DFT results

Q: What does OFR2 give for cubic HgSe2 (mercury selenide) in Fm-3m (on the lattice of ZnSe2)?
A: The computed electronic band gap is 0.00 eV.

Task: estimate the r2SCAN+D3(BJ) result for HfV2SnS8 in P2/m.
Answer: net spin moment 0.17 Bohr magnetons per atom

Task: estimate the HSE06 result for monoclinic TiNbNiAl5 intermetallic in P2.
Answer: DOS near EF (about ±0.2 eV) 0.440 states/eV per atom

Task: estimate the HSE03 result for orthorhombic RhAgCu2 intermetallic in Pmm2.
Answer: computed electronic band gap 0.00 eV

Task: estimate the PBEsol+DMFT result for monoclinic Ni5Si (nickel silicide) in C2/m.
Answer: largest lasting magnetic moment of any d shell in the paramagnetic regime 0.167 Bohr magnetons, largest instantaneous d-electron local moment 1.018 Bohr magnetons and m*/m_band 1.687

Q: What does HSE06+D3(BJ) give for orthorhombic C16H8Te3 in P212121?
A: The computed electronic band gap is 2.75 eV.

Task: estimate the rev-vdW-DF2 result for rhombohedral ordered WTe0.25S1.75 in R3m.
Answer: formation energy -0.84 eV/atom

Q: What does DD-r2SCANH give for C2H8INOGe in P-1 (at 4.5 GPa)?
A: The computed smallest valence-to-conduction band gap at the same k-point is 5.674 eV.

Task: estimate the vdW-DF result for Cr2ZnC in R-3m.
Answer: formation energy -0.07 eV/atom

Q: What does r²SCAN give for tetragonal GdCoPb5 intermetallic in P4/mmm (on the lattice of GdCoIn5)?
A: The computed electronic band gap is 0.00 eV.

Task: estimate the PBEsol result for tetragonal BaPtN (barium platinum nitride) in P42/mmc.
Answer: DOS near EF (about ±0.2 eV) 0.282 states/eV per atom, arithmetic mean of the Voigt and Reuss shear moduli 45.67 GPa, Hill-averaged Young's modulus 119.7 GPa, C11 272.7 GPa, C12 57.09 GPa and C13 54.69 GPa

Task: estimate the SevenNet-l3i5 (machine-learned potential) result for trigonal ordered Zr0.75Ti0.25Sb in P3m1.
Answer: bulk modulus B0 88 GPa

Task: estimate the RPA@r2SCAN result for V4InC2As in P-6m2.
Answer: formation energy -0.50 eV/atom

Task: estimate the PBEsol result for TlPrCdSe3 in Cmcm (on the lattice of CsPrCdSe3).
Answer: mean nearest-neighbour (NN) spacing 2.811 angstrom and avg. NN distance at the Tl site (13 neighbors) 3.911 angstrom

Q: What does r²SCAN give for rhombohedral Zn2V3MnO8 (zinc vanadium manganese oxide) in R-3m (remark: doubtful: it includes the strain energy of another functional's geometry)?
A: The formation energy is -2.24 eV/atom.

Task: estimate the HSE06 result for Nb4CrCuB4 in P4/m.
Answer: mean atomic volume 11.3 Å³/atom

Task: estimate the r²SCAN result for Ti3WN6 in Cmc21.
Answer: ρ 6.207 g cm⁻³, mean nearest-neighbour (NN) spacing 1.928 angstrom, unit-cell parameter a 8.020 angstrom, lattice parameter b 10.93 angstrom, lattice parameter c 5.023 angstrom and avg. NN distance at the Ti site (7 neighbors) 2.204 angstrom

Task: estimate the r2SCAN+rVV10 result for Pt2Pd3Si4 in P3m1.
Answer: mean atomic volume 16.0 Å³/atom

Task: estimate the PBEsol result for tetragonal AlIrLi2 intermetallic in I4/mmm.
Answer: formation energy -0.27 eV/atom

Q: What does HSE06 give for tetragonal CrCu2ZnN (chromium copper zinc nitride) in P4/mmm (-3% biaxial strain in the (001) plane)?
A: The computed electronic band gap is 0.00 eV.

Task: estimate the TASK result for LiNbO3-type ZnGeO3 in R3c (at 4.5 GPa).
Answer: average electron effective mass 0.29 m₀

Q: What does PBEsol give for monoclinic SnPd2SeS2 in C2/m (remark: without LO-TO splitting)?
A: The highest Γ-point phonon frequency is 318 1/cm.

Task: estimate the HSE06 result for tetragonal VGe2 (vanadium germanide) in I4/mmm.
Answer: computed electronic band gap 0.00 eV

Task: estimate the r²SCAN result for La3Pt2CuIn3 in P-62m (+4.5% shear strain between [0001] and [1-100]).
Answer: DOS near EF (about ±0.2 eV) 0.571 states/eV per atom, strain energy 7.029 meV/atom and shear stress 2.116 GPa

Task: estimate the PET-OMat-S (machine-learned potential) result for orthorhombic Sc3Co4Si4 (scandium cobalt silicide) in Immm.
Answer: arithmetic mean of the Voigt and Reuss shear moduli 79.43 GPa, Hill-averaged Young's modulus 201.7 GPa, ν_VRH 0.270, longitudinal sound velocity vl (polycrystalline) 6.981 km s⁻¹, S-wave velocity of the polycrystalline material 3.920 km s⁻¹ and elastic Debye temperature θD 537.5 K

Q: What does r²SCAN give for orthorhombic Rb2TlAs (rubidium thallium arsenide) in Amm2?
A: The mean atomic volume is 40.0 Å³/atom.

Q: What does LDA give for orthorhombic Na2PbI4 (sodium lead iodide) in Imma (Imma order with 62% unlike pairs) (remark: doubtful: it includes the strain energy of another functional's geometry)?
A: The relative energy E_rel (reference: Cmmm ordering) is 44.16 meV/atom.

Q: What does vdW-DF-C09 give for HfZrSeO5 in Pm (-1.5% uniaxial strain along [010], other dimensions held)?
A: The computed smallest valence-to-conduction band gap at the same k-point is 0.900 eV.

Task: estimate the HSE06 result for rhombohedral AuMnO2 (gold manganese oxide) in R-3m.
Answer: computed electronic band gap 0.00 eV

Q: What does r²SCAN give for monoclinic Ba4CrCuF12 (barium chromium copper fluoride) in C2/m?
A: The unit-cell parameter a is 5.993 angstrom, the lattice parameter b is 15.65 angstrom, the lattice parameter c is 5.990 angstrom, the ρ is 5.276 g cm⁻³, the mean nearest-neighbour (NN) spacing is 2.212 angstrom and the conventional-cell β is 90.00 degrees.

Q: What does PET-OMAD-S (machine-learned potential) give for Sc4CSeS2 in Cccm?
A: The arithmetic mean of the Voigt and Reuss shear moduli is 67.49 GPa, the Hill-averaged Young's modulus is 166.8 GPa, the ω_max(Γ) of the simulation cell is 530.1 1/cm, the relative energy E_rel (reference: I4/mmm ordering) is 11.89 meV/atom, the ν_VRH is 0.236 and the longitudinal sound velocity vl (polycrystalline) is 6.850 km s⁻¹.

Task: estimate the PBEsol result for a sheet of Sn3S4Se2.
Answer: hole effective mass (harmonic mean over directions) 0.398 m₀